DFT-HSE06 run on ZnSe, migration of the Cl_Se–Va_Se pair, 1+ charge state finished: migration barrier in all three dimensions = 2.29 eV
r²SCAN+U run on layered perovskite K2MnF4, (101) surface, terminated by a half layer of F over K finished: calculated band gap energy at the crystal face = 3.48 eV